{"formula": "bare (100) face of TiN", "case": "surface Ti atom (bonded to 5 N, and to Se of the adsorbate; 0.1 Å below the adsorbate-free surface's top heavy atom) beside intact adsorbed H2Se, adsorbate coverage of 0.86 per nm²", "xc": "r²SCAN+rVV10", "min. Ti-N bond distance [Å]": 2.06, "d_max(Ti–N) [Å]": 2.13, "Ti–Se bond length to the adsorbate [Å]": 2.81}
{"formula": "bare Cu(111) slab", "case": "Ti atom (in C4H12N2Ti; bonded to 2 N, and to 4 Cu of the surface) of the adsorbed product of the step Ti(NMe2)3* → Ti(NMe2)2* + NMe2* (earlier: Ti(NMe2)4 dissociates at its bond to NMe2), adsorbate coverage of 1.14 per nm²", "xc": "r²SCAN+rVV10", "remark": "the product may have lower forms", "min. Ti-N bond distance [Å]": 1.87, "d_max(Ti–N) [Å]": 1.92, "shortest adsorbate–surface Ti–Cu distance [Å]": 2.46, "longest Ti–Cu bond length to the surface [Å]": 3.09, "height z (z = 0 at the top heavy atom of the adsorbate-free surface) [Å]": 2.1}